First-principles data

With MS2, we obtain for an isolated sheet of GeS an EA of 3.36 eV. With DFT-PBEsol, we obtain for the Nb_Ti defect in PdSi2Ti (P2_1/m) (dopant: Nb, 12.5%) a lattice parameter a of 4.864 Å, a lattice constant b of 3.516 Å, a c lattice constant of 6.893 Å, an avg. dopant–NN distance (7 neighbors) of 2.643 Å and a relative change in volume per atom of 0.174 %. With DFT-PBE, we obtain for the Sn_In defect in AlInS3 (R3c) (sublattice concentration 1/6) a substitution energy of 0.91 eV. With optB86b-vdW, we obtain for brucite MgH2O2 (P-3m1) a reciprocal of the direction-averaged inverse hole effective mass of 1.299 m₀. With PBE+D3(BJ), we obtain for a sheet of TiSSe (P3m1) (5 layers) a cleavage energy E_cl of 0.57 J/m². Calculations on an isolated sheet of ordered ZrSe1.5S0.5 (Cm) (2-layer) with PBE+D3(BJ) yield a reciprocal of the direction-averaged inverse hole effective mass of 0.187 m₀. With DFT (LDA), we obtain for an isolated sheet of Ge2InS5Sb (P3m1) (2-layer) (remark: doubtful) an EA of 4.94 eV. With PET-OMat-S (machine-learned potential), we obtain for a neutral Hf-on-Zr antisite in Hf3Zr2N5 (R-3m) (30-atom cell, from the pure elements) an E_form of 0.01 eV. With DFT-PBEsol, we obtain for the As_Ga⁰ defect (site 3 of 5) in As2Ga5PSb2 (Cm) (cell size N_atoms = 30) a computed gap between the highest occupied and lowest unoccupied levels of 0.000 eV. With DFT-PBEsol, we obtain for KLaO6SnZr (I4/mmm) (remark: doubtful) a conduction-band effective mass of 1.89 m₀. With DFT-PBEsol, we obtain for the (110) surface plane of tetragonal C2La (d_slab = 8.3 Å) a surface energy of 0.63 J/m². With DFT (LDA), we obtain for the V_Sn⁰ defect in As2SnZn (P3m1) (cell size N_atoms = 36) (remark: doubtful) a total magnetization of the cell of 0.472 Bohr magnetons and a highest spin magnetic moment among all atomic sites of 0.331 Bohr magnetons. With DFT-r2SCAN, we obtain for the (001) surface plane of cubic Bi2Pt (d_slab = 10.1 Å) a near-Fermi-level density of states (DOS, window half-width ≈ 0.2 eV) of 0.404 states/eV per atom. Calculations on As12Ir2LaMn2 (C2/m) with DFT-PBEsol yield a near-Fermi-level density of states (DOS, window half-width ≈ 0.4 eV) of 0.277 states/eV per atom, a spin polarization near E_F of -67.82 % and a highest spin magnetic moment among all atomic sites of 0.663 Bohr magnetons. With DFT-PBE, we obtain for the (010) surface plane of ordered Ga0.5Al0.5Sb (Cm) (d_slab = 11.0 Å) an average distance from each atom to its closest neighbor of 2.681 Å, a geometric slab thickness excluding atomic radii of 9.354 Å and a minimum interatomic distance of 2.660 Å. Calculations on the V_Al⁰ defect (next to 8 Al and 4 Cu) in Al3Cu (P4/mmm) (supercell size: 32 atoms, chemical potential limit: Cu-rich) with PET-OMAD-S (machine-learned potential) yield an E_form of 0.78 eV.